Calculated properties

According to PET-OMat-S (machine-learned potential), La1 Na2 S2 Te2 Y1 in #10 (remark: doubtful: the cell and its end members may not have kept one structure) has an energy relative to the composition-weighted average of Na2LaYS4 and Na2LaYTe4 in their P2/m forms of 69.13 meV atom⁻¹.
According to rVV10, a zinc substitutional on copper in thallium copper sulfide (TlCuS) in #129 (1 in every 8 substituted) has a ΔE_sub of -0.24 eV.